Computed values

Si0.5Ge0.5(100)-(2×1) with one H per dimer atom, after Br substitution of 6.5 H per nm², 1.23 nm² surface cell
functional: r2SCAN+rVV10
remark: from a provisional projection; one random arrangement of the alloy
pre-modification mean ICOHP of intact back-bonds to Ge and Si at surface Si sites that receive 1 added Br: -5.32 eV
average ICOHP of intact back bonds to Ge and Si after modification, for surface Si bonded to 1 added Br: -5.25 eV